## rhombohedral Ga3KFr2F12 in R-3m
r²SCAN shifted to the HSE06 gap results
no(589 nm): 1.48
c-axis refractive index at 589 nm: 1.49